Computed values

DFT-PBEsol run on Cs3KAg2Sb2 (Pm), Pb substituting for Ag, 1 in 8 finished: calculated widest DOS gap near the Fermi level E_F = 0.465 eV, calculated gap between the highest occupied and lowest unoccupied levels = 0.000 eV
DFT-PBEsol run on orthorhombic Sn3InAu6 (Cmc21, no. 36), neutral Sn monovacancy (5-fold site), relative to the pure elements, supercell of 40 atoms finished: ΔE_f = 1.19 eV